Simulation summary

Al3AgNi2 (P3m1), (11-20) surface plane, thickness t = 5.6 Å
functional: LDA
remark: doubtful: it includes the strain energy of another functional's geometry
surface energy per unit area: 1.63 J/m²

Sc5RhAg4 (P4/mmm), (101) surface, 13.0 Å film
functional: r2SCAN
workfunction: 3.40 eV

ScOBr (Pmmn), ultrathin sheet, 2-layer slab
functional: HSEsol
conduction band minimum below the vacuum level: 3.35 eV

Al4GaIn3Sb3As5 (Pm)
functional: r2SCAN
formation energy per atom: -0.37 eV/atom

GaScMg (Pnma), (001) surface plane, thickness t = 4.1 Å
functional: r2SCAN
workfunction: 3.55 eV

CsZnInCl6 (P312), neutral F interstitial, 27-atom cell
functional: HSE06
remark: doubtful
calculated largest spacing between adjacent energy levels near the Fermi level: 2.366 eV

calcium titanate-type Al2MgO4, Ru_Al, 1 out of 12
functional: HSE06
a-axis length: 2.793 angstrom
b: 9.206 angstrom
c-axis lattice parameter: 9.400 angstrom
average nearest-neighbor distance at the 6-coordinate dopant site: 2.027 angstrom
ΔV/V (per-atom volumes): 1.706 %

cubic Laves phase TiCo2, substitutional K impurity at the Ti site, 1-in-8 replacement
functional: HSE06
N(E) within ~0.4 eV of EF: 0.761 states/eV per atom

Ta2ZrC3 (I4/mmm), (001) surface plane, thickness t = 6.8 Å
functional: r2SCAN
average nearest-neighbor distance: 2.200 angstrom
vertical distance between the film's topmost and bottommost nuclei: 4.697 angstrom
minimum interatomic distance: 2.120 angstrom

PbCd3Se2Te2 (Cm), Bi substituting for Te (next to 4 Cd), 1 in 8
functional: vdW-DF3-opt1
calculated largest spacing between adjacent energy levels near the Fermi level: 0.528 eV
calculated HOMO-LUMO gap: 0.000 eV

SnZnO3 (C2)
functional: PBEsol+D3
calculated bandgap: 0.74 eV
measured: SnZnO3 (phase not stated): band gap = 3.5 eV (1e+20 carriers per cm³)

TlCdBr3 (Pnma), (010) surface, 8.2 Å film
functional: HISS
remark: doubtful: a label or description may not fit the structure that was computed
calculated lowest direct band-gap energy E_dir: 4.963 eV

Nb7Ta (I4/mmm), (100) surface plane, thickness t = 6.9 Å
functional: PBEsol
surface energy per unit area: 2.37 J/m²

Pd2Te3 (P-3m1), (10-10) surface, 14.2 Å film
functional: r2SCAN
average nearest-neighbor distance: 2.700 angstrom
vertical distance between the film's topmost and bottommost nuclei: 13.23 angstrom
minimum interatomic distance: 2.664 angstrom

VNaCs2I6 (P-3m1), neutral v_Cs, 30-site supercell
functional: PBEsol
N(E) within ~0.4 eV of EF: 0.458 states/eV per atom
spin polarization near EF: 91.31 %
total spin magnetic moment of the cell: 5 μ_B
largest atomic spin magnetic moment: 1.748 μ_B

Au2RhSc (I4/mmm), Zr_Sc, 1 out of 9
functional: PBEsol
N(E) within ~0.4 eV of EF: 0.414 states/eV per atom